Calculated properties

PBEsol predicts that TaVW2 intermetallic [Fm-3m, No. 225] has a D(E) averaged from about 0.2 eV below to about 0.2 eV above EF of 0.769 states/eV per atom, a mean Fermi speed of 6.061 10⁵ m/s, a Voigt–Reuss–Hill shear modulus of 69.28 GPa, a Young's modulus (Voigt–Reuss–Hill average) of 191.0 GPa, a C11 of 383.0 GPa and a C12 of 200.8 GPa.